Q: What does r2SCAN+rVV10 give for the band of the Ga-O stretch of OH bonded to Ga (mixed with the Sn-O stretch of O bonded to Ga, In and Sn; Ga-O stretch of O bonded to Ga, In and Sn; 2 modes per cell) at the reacting site after the step O-SnMe3* + H2O → O-SnMe2(OH)* + CH4 (earlier: SnMe4 binds at O-H and loses Me as CH4) on OH-terminated amorphous InGaZnO$_{4}$ (6.9 OH nm⁻²) (1.2 nm² surface cell) (remark: one small patch, and a learned potential made the glass; the product may have lower forms)?
A: The mean length of the stretching bonds is 1.806 Å, the Cartesian force constant between the bond's two atoms (along the bond) is 17.8 eV/Å² and the share of the named motion in the band is 49 %.

Q: What does rev-vdW-DF2 give for an ordered monolayer of the carboxylic acid C11H5F17O2 (R-COOH → RCOO* + H*, R = 1H,1H,2H,2H-perfluorodecyl, H* on a surface anion) on bare tetragonal SrTiO3(001), SrO-ended (molecular coverage 1.65 nm⁻², 1 per periodic cell)?
A: The number of gauche bonds in the tails is 1 per cell, the mean number of bonds to the surface is 3 per molecule, the mean bond length from the molecule's O to the surface's Sr is 2.49 Å and the bond length from the molecule's F to the surface's Sr is 2.85 Å.

Q: What does DFT-r2SCAN give for a Zn atom (bonded to 4 O; 3.34 Å from the defect) at interstitial H (charge +1; as a hydroxyl; nearest metals Ga at 2.2 Å, Ga at 2.4 Å, Ga at 2.6 Å, Ga at 3.1 Å and Zn at 3.3 Å) in amorphous Ga-Zn oxide (Ga:Zn = 2:1) (remark: such values missed their lab check; a learned potential made the glass)?
A: The quadrupole coupling C_Q of ⁶⁷Zn is 16.3 MHz and the field-gradient asymmetry η is 0.28.

Task: estimate the RPBE//rev-vdW-DF2 result for the loss of one H atom from adsorbed BH$_{3}$ to the Ru(0001) surface, leaving BH$_{2}$* and H*, at a chlorine precoverage of 6.9 atoms per nm² (supercell area of 1.02 nm²) (remark: the saddle has no imaginary mode on a rigid slab; any barrier to entering the layer is left out; the saddle is mainly another motion than the bond's breaking).
Answer: energy of the transition state relative to the gas-phase reactant -0.66 eV

Q: What does DFT-HSE06 give for tetragonal P42/nmc ZrO$_{2}$ with Ge and Ce substituting 6.25% and 6.25% of the cations, respectively (zero external stress, random alloy modelled by one Zr$_{28}$Ge$_{2}$Ce$_{2}$O$_{64}$ SQS) (remark: the same calculation in r2SCAN+rVV10 missed its lab check)?
A: The mean static permittivity (at fixed strain) is 32.0, the lowest principal static permittivity (at fixed strain) is 30.1, the middle principal static permittivity (at fixed strain) is 30.3 and the highest principal static permittivity (at fixed strain) is 35.8.

Task: estimate the optB88-vdW//rev-vdW-DF2 result for the reaction SiH3N(CH3)2* → N(CH3)2* + SiH3* on Si-terminated NbSi2(10-12) precovered with 3.9 CH3O per nm² (1.53 nm² cell) (remark: the same calculation in rev-vdW-DF2 missed its lab check on clean surfaces' barriers; an adsorbed state may be short-lived; only an estimate, as no saddle converged; further bonds break past the saddle).
Answer: activation barrier from the adsorbed reactant 0.29 eV

Q: What does rev-vdW-DF2 give for CoCl adsorbed on Al/Co-terminated CoAl(110) precovered with 14.3 Al per nm² (0.91 nm² cell) (remark: this method missed its lab check on clean surfaces; the surface itself rearranges; an adsorbed state may be short-lived; the program warned about an electronic state)?
A: The change in adsorption energy from the clean surface (positive if weaker) is -0.64 eV.

Task: estimate the rev-vdW-DF2 result for N$_{2}$H$_{4}$* on Mo(110) at an acac precoverage of 2.3 nm⁻² (1.75 nm² cell, acac: acetylacetonate) (remark: the layer has a lower arrangement that the search missed).
Answer: shortest bond from adsorbate N to surface Mo 2.27 Å, longest N-H bond length within the adsorbate 1.04 Å and N-N bond length within the adsorbate 1.46 Å

Q: What does TASK on r2SCAN+rVV10 geometries give for a polar Pca2_1 Hf$_{0.5}$Zr$_{0.5}$O$_{2}$(001) slab between the (110) faces of two molybdenum electrodes shorted together (8 cation planes thick, ordered alloy, bcc Mo strained to fit the film, abrupt single-domain model, polarization counted from cubic fluorite, with Ta in place of all the outermost cations and 1/2 O added for each outermost cation at its top interface, polarized toward the top interface) (remark: not checked against measurements)?
A: The shift of the top interface's electron barrier from the stoichiometric interface's is -0.13 eV.

Task: estimate the r2SCAN on HSE06 geometries result for Mg replacing Al adjacent to Si replacing Al (MgAl–SiAl) in theta-alumina (No. 12) (charge -1, spin 1/2, on the Al site with 4 O at a mean 1.77 Å and the Al site with 6 O at a mean 1.93 Å, about C1 symmetry, nucleus: Si with 4 O at 1.68 to 1.77 Å, part of the defect and with the most spin) (remark: this charge is never the stable one).
Answer: net spin on the atom (in its Voronoi cell) 0.376 electrons

Task: estimate the r2SCAN+rVV10 result for a lone Hf adatom at a square-microfaceted A step on Os(0001).
Answer: distance to the nearest Os atom (at the step's foot) 2.64 Å, Bader charge (at the step's foot) 1.47 e and magnitude of its Hirshfeld spin moment (at the step's foot) 0.00 μB

Task: estimate the DFT-r2SCAN result for an O atom (bonded to 3 In and 1 Zn; 3.89 Å from the defect) at an O vacancy (charge +2; the missing O was bonded to 1 In, 1 Ga and 1 Zn; nearest metals Ga at 1.9 Å, Zn at 2.0 Å, In at 2.6 Å, Ga at 3.3 Å and Ga at 3.3 Å) in amorphous oxide with a metal composition of In:Ga:Zn = 2:1:2 (remark: not checked against measurements; a learned potential made the glass; includes a lasting rearrangement of the glass; without the cell's charged background, about 0.2 eV higher per unit of positive charge; with the core hole its sign may differ).
Answer: initial-state O 1s binding-energy shift (relative to its element's mean in the defect-free film) 0.50 eV and initial-state O 1s binding-energy shift (relative to the same atom without the defect) 0.23 eV

Task: estimate the harmonic transition-state theory on optB88-vdW//rev-vdW-DF2 result for the WSi$_{2}$(112) surface reaction SiH$_{2}$Cl$_{2}$* → SiH$_{2}$Cl* + Cl* (tetragonal structure, Si-terminated slab, 8.0 at./nm² of preadsorbed Cl) (supercell area of 1.24 nm²) (remark: the same calculation in rev-vdW-DF2 missed its lab check on clean surfaces' barriers; the surface itself rearranges; the layer rearranges into a lower form than its reference; the layer has a lower arrangement that the search missed; the barrier may be too high, as the path starts above the reactants' lowest state; counts from the reactant's rearranged layer; the top may be too high, as its layer is in a higher form than the reactant's; may include a further rebuilding of the surface).
Answer: log10 of the forward rate constant in s⁻¹ (200 °C) -11.4, log10 of the forward rate constant in s⁻¹ (300 °C) -7.3 and log10 of the forward rate constant in s⁻¹ (400 °C) -4.4

Task: estimate the RPBE//r2SCAN+rVV10 result for the etch step (*N)2(*NH)SiCl + HCl(g) → (*N)(*NH)SiCl2 + *NH (HCl breaking the Si-N back bond (to *N)) on (0001) face of beta-Si$_{3}$N$_{4}$ carrying 6.0 NH$_{2}$ and 6.0 NH groups per square nanometer (cell area 1.50 nm²) (remark: r2SCAN+rVV10 missed its lab check on barriers; a higher saddle may lie on the way; the saddle covers only part of the step).
Answer: transition-state energy (relative to the separated reactants) 2.56 eV and reverse barrier (from an intermediate) 0.19 eV

Q: What does optB86b-vdW on r2SCAN geometries give for vacancy-assisted Cr migration in ruthenium monosilicide (No. 221) (occupying the Si lattice site, associated with a missing Si atom) (remark: the same calculation in r2SCAN missed its lab check)?
A: The activation energy of diffusion at a fixed vacancy concentration is 3.59 eV.

Q: What does binary-encounter-Bethe (BEB) theory on G0W0 levels//ωB97X-D3(BJ) give for gaseous ScCl3(NMe3) (name: trichloro(trimethylamine)scandium) (remark: not checked against measurements)?
A: The total electron-impact ionization cross section at 12 eV is 0.425 Å², the total electron-impact ionization cross section at 15 eV is 3.56 Å², the total electron-impact ionization cross section at 20 eV is 9.26 Å², the total electron-impact ionization cross section at 30 eV is 17.2 Å², the total electron-impact ionization cross section at 50 eV is 23.5 Å² and the total electron-impact ionization cross section at 70 eV is 24.7 Å².